Computed values

Formula; Space group; Case; Method; Electron affinity (EA) [eV]; experiment
tetragonal BaO3Zr; I4/mcm, tetragonal; (100) face, slab thickness = 11.9 Å; r2SCAN+D3(BJ)-ATM; 2.14; -
δ-GaSe; -; 2D slab, 1 monolayer; DFT-LDA; 4.11; GaSe (phase not stated): electron affinity 3.35 eV
hexagonal F6Na2Th; P-62m, hexagonal; (10-10) face, slab thickness = 15.6 Å; r2SCAN meta-GGA; 1.09; -
monoclinic LaLuO6Y2; Cm, monoclinic; (010) face, slab thickness = 3.6 Å; r2SCAN meta-GGA; 1.60; -
rhombohedral ordered Cd0.2Zn0.8S; R3m, rhombohedral; (11-20) face, slab thickness = 3.8 Å; DFT-LDA; 3.41; -
rhombohedral Sc2Se2Te; R-3m, rhombohedral; 2D slab, 3L; HSE06 hybrid DFT; 4.43; -
HfZrO4; P21/c; (010) surface, 9.8 Å film; r2SCAN meta-GGA; 3.45; -
CdZn2S2Se; P3m1; (11-20) surface, 5.9 Å film; r2SCAN meta-GGA; 3.67; -